PET-MAD-S 1.6 (machine-learned potential) gives cubic LuYOsMg (F-43m) a formation energy of -0.22 eV atom⁻¹.
DFT (LDA) gives trigonal InGaP<sub>2</sub> (P3m1) a formation energy of -0.28 eV atom⁻¹.
DFT-PBE gives monoclinic Hf<sub>2</sub>Pt<sub>2</sub>S<sub>7</sub>Se (Cm) a formation energy of -0.88 eV atom⁻¹.
optB86b-vdW predicts that tetragonal YScGaN<sub>3</sub> (I4mm) (remark: doubtful: it includes the strain energy of another functional's geometry) has a formation energy of -1.31 eV atom⁻¹.
PET-OMAD-S (machine-learned potential) gives TaWN2 (P3m1) a formation energy of -0.52 eV atom⁻¹.
vdW-DF-cx gives tetragonal RbCuTiN<sub>2</sub> (P-4m2) a formation energy of -0.85 eV atom⁻¹.
PBE+D3(BJ) predicts that Mo4SSeTe6 (Pm, #6) has a formation energy of -0.38 eV atom⁻¹.
DFT-PBEsol predicts that monoclinic MnNi<sub>2</sub>CoB<sub>2</sub> (Cm) has a formation energy of -0.30 eV atom⁻¹.
MACE-MPA-0 (machine-learned potential) gives tetragonal FeRu<sub>3</sub>Zn<sub>2</sub>Pb<sub>2</sub> (I4mm) a formation energy of 0.35 eV atom⁻¹.
PBE+U gives GdAg6In6 (C2/m) a formation energy of -0.17 eV atom⁻¹.
In the lab, BN (phase not stated) shows a formation enthalpy of -1.318 eV/atom (298 K). PET-MAD-S 1.6 (machine-learned potential) gives orthorhombic boron nitride (BN) (Fmm2) (remark: doubtful: it includes the strain energy of another functional's geometry) a formation energy of -1.41 eV atom⁻¹.
rSCAN predicts that VWGe4 (Pmc21) has a formation energy of -0.03 eV atom⁻¹.